Simulation summary

| Crystal | System | Theory | Remark | Electronic reaction energy [eV] | Reaction free energy with each gas at 1 bar (200 °C) [eV] | Reaction free energy with each gas at 1 bar (300 °C) [eV] | Reaction free energy with each gas at 1 bar (400 °C) [eV] |
|---|---|---|---|---|---|---|---|
| reaction Ru(CH2CHCHCH2)(PhEt)(g) + 4 CH3CH2OH(g) → Ru(s) + 4 CH3CHO(g) + 6 C2H4(g) | PhEt: ethylbenzene | RPBE//rev-vdW-DF2 | this method missed its lab check, putting depositions too far uphill | 3.03 | -1.79 | -2.65 | -3.50 |
| reaction Ir(hfac)(CO)2(g) + 15/2 O3(g) → Ir(s) + 5/2 CF2O(g) + 9/2 CO2(g) + 15/2 O2(g) + HF(g) | hfac: hexafluoroacetylacetonate | rev-vdW-DF2 | this method missed its lab check, putting depositions too far uphill | -26.37 | -31.31 | -32.33 | -33.33 |